We ran r²SCAN+rVV10 with HSE06 band edges on c-BN(100) on a monoclinic BiVO4(010) substrate and found that its valence band lineup (BN measured from BiVO4) is 0.228 eV and its conduction band lineup (BN measured from BiVO4) is 2.88 eV. We ran r²SCAN+rVV10 with HSE06 band edges on CaNb2O4(010) on a KAlF4(102) substrate and found that its valence band lineup (CaNb2O4 measured from KAlF4) is 8.70 eV and its conduction band lineup (CaNb2O4 measured from KAlF4) is 1.10 eV. When Ba3V2O8(01-12) on a CuGaSe2(110) substrate is calculated with r²SCAN+rVV10 with HSE06 band edges, the valence band lineup (Ba3V2O8 measured from CuGaSe2) is -3.31 eV and the conduction band lineup (Ba3V2O8 measured from CuGaSe2) is 0.664 eV. When Fm-3m MgO(100) on Im-3 IrP3(100) is calculated with r²SCAN+rVV10 with HSE06 band edges, the valence band lineup (MgO measured from IrP3) is -1.65 eV and the conduction band lineup (MgO measured from IrP3) is 4.34 eV.